{"compound": "CoAg₃Al₃", "space_group": "R3m, No. 160", "method": "EAM (force field)", "elastic constant C44 [GPa]": 31.31, "Poisson's ratio (Hill average)": 0.351, "longitudinal speed of sound in a polycrystal [km/s]": 4.803, "transverse speed of sound in a polycrystal [km/s]": 2.303, "elastic Debye temperature [K]": 306.2}
{"compound": "VFe₂Pt₃ (110)", "space_group": "P4/mmm, No. 123", "system": "7.6 Å thick film", "method": "DFT (r2SCAN)", "remark": "doubtful", "mean distance to the nearest neighbour [Å]": 2.640, "distance between the film's outermost nuclei [Å]": 5.992, "shortest distance between two atoms [Å]": 2.601}
{"compound": "Ti4C2SbP", "space_group": "P-6m2", "system": "(11-20) surface, 4.8 Å film", "method": "DFT (r2SCAN)", "work function [eV]": 4.19}
{"compound": "alpha-tellurium dioxide", "space_group": "P4₁2₁2, No. 92", "method": "DFT (r2SCAN)", "lattice constant a [Å]": 4.844, "lattice constant c [Å]": 7.700, "observed": "a = 4.81, c = 7.613 Å (paratellurite, tetragonal)"}
{"compound": "SrMoNiP₂", "space_group": "I4̄m2, No. 119", "system": "neutral strontium vacancy, 25-site supercell, all Δμ = 0 relative to the elemental phases", "method": "r2SCAN+rVV10+SOC", "remark": "doubtful: it includes the strain energy of another functional's geometry", "formation energy [eV]": 3.13}
{"compound": "Sr₂Ir", "system": "slab cut parallel to the (110) plane, slab thickness of about 8 Å", "method": "mBEEF", "work function [eV]": 2.83}
{"compound": "BaCu₄O₄", "space_group": "P4/nbm, No. 125", "method": "hybrid DFT (HSE06)", "largest spin moment on one atom [μB]": 0.463}
{"compound": "Y₃Zr₃TaN₈", "space_group": "R3̄m, No. 166", "system": "lead-for-zirconium substitution, 1 of 12 replaced", "method": "r2SCAN+rVV10+SOC", "density of states within about 0.4 eV of the Fermi level [states/eV per atom]": 0.172}
{"compound": "Cr4Ni", "space_group": "Fmmm", "system": "(010) surface, 5.8 Å film", "method": "DFT-PBEsol", "remark": "doubtful", "surface energy [J/m2]": 3.34}
{"compound": "LiSrBi", "space_group": "P4/nmm, No. 129", "method": "DFT-PBEsol", "calculated widest gap near the Fermi level [eV]": 0.594, "calculated gap between filled and empty levels [eV]": 0.594}
{"compound": "HfTi₂Pt₄Sb₄", "space_group": "I4̄2m, No. 121", "system": "tantalum-for-titanium substitution, 1 of 8 replaced", "method": "DFT-PBEsol", "remark": "doubtful", "net spin moment of the cell [μB]": 0.303, "largest spin moment on one atom [μB]": 0.070}
{"compound": "Ti₂Co₈CuNi", "space_group": "P4̄m2, No. 115", "method": "DFT-PBEsol", "volume [Å³/atom]": 11.4}